compound	space group	functional	remark	directionally averaged hole effective mass (harmonic mean) [m_0]
cubic BaCaTi2O6	#225	PBE	doubtful	1.117